DFT results

According to r²SCAN+rVV10, C26H16CuN4O4 in No. 2 has an elastic modulus c45 of 6.6 GPa, an elastic modulus c46 of 3.2 GPa and an elastic modulus c56 of 4.0 GPa.
According to r2SCAN meta-GGA, SrCaSn in No. 11 has an elastic modulus c46 of -2.2 GPa.
At the r²SCAN+rVV10 level, C20H24N2 in P-1 shows an elastic modulus c24 of -3.6 GPa, an elastic modulus c25 of 0.4 GPa, an elastic modulus c26 of -1.2 GPa, an elastic modulus c34 of 1.9 GPa, an elastic modulus c35 of 5.4 GPa and an elastic modulus c36 of -2.1 GPa.
According to r2SCAN meta-GGA, Ti4NbFe5 in P4/mmm has an elastic modulus c11 of 363 GPa, an elastic modulus c12 of 89.9 GPa, an elastic modulus c13 of 109 GPa, an elastic modulus c33 of 331 GPa, an elastic modulus c44 of 75.5 GPa and an elastic modulus c66 of 77.7 GPa.
According to r²SCAN+rVV10, NbBr4 in C2/m has an elastic modulus c44 of 7.5 GPa, an elastic modulus c55 of 5.2 GPa, an elastic modulus c66 of 8.0 GPa, an elastic modulus c15 of -3.0 GPa, an elastic modulus c25 of 0.8 GPa and an elastic modulus c35 of 0.2 GPa.
At the r2SCAN meta-GGA level, Pd3CuZn2 in P4/mmm shows an elastic modulus c11 of 208 GPa, an elastic modulus c12 of 131 GPa, an elastic modulus c13 of 161 GPa, an elastic modulus c33 of 167 GPa, an elastic modulus c44 of 93.4 GPa and an elastic modulus c66 of 81.9 GPa.
According to r²SCAN+rVV10, SnSbTe3 in P21/m has an elastic modulus c44 of 10.8 GPa, an elastic modulus c55 of 8.7 GPa, an elastic modulus c66 of 11.7 GPa, an elastic modulus c15 of -1.0 GPa, an elastic modulus c25 of 2.5 GPa and an elastic modulus c35 of 0.7 GPa.
According to r2SCAN meta-GGA, BaMg4Ag4 in I4/m has an elastic modulus c16 of -0.8 GPa.
According to r²SCAN+U, MgCoO(PO4) in No. 2 has an elastic modulus c11 of 243 GPa, an elastic modulus c12 of 85.3 GPa, an elastic modulus c13 of 83.8 GPa, an elastic modulus c22 of 188 GPa, an elastic modulus c23 of 91.5 GPa and an elastic modulus c33 of 234 GPa.
At the r2SCAN meta-GGA level, ScNiRuIn in No. 216 shows an elastic modulus c11 of 219 GPa, an elastic modulus c12 of 118 GPa and an elastic modulus c44 of 83.7 GPa.
According to r2SCAN meta-GGA, Hf2CoAl8 in No. 123 has an elastic modulus c11 of 233 GPa, an elastic modulus c12 of 56.5 GPa, an elastic modulus c13 of 65.1 GPa, an elastic modulus c33 of 240 GPa, an elastic modulus c44 of 78.4 GPa and an elastic modulus c66 of 77.6 GPa.
According to r²SCAN+U, Na2CoU2(C2O4)6·4H2O in No. 2 has an elastic modulus c24 of 3.4 GPa, an elastic modulus c25 of -1.1 GPa, an elastic modulus c26 of -6.9 GPa, an elastic modulus c34 of -1.2 GPa, an elastic modulus c35 of -3.3 GPa and an elastic modulus c36 of -8.0 GPa.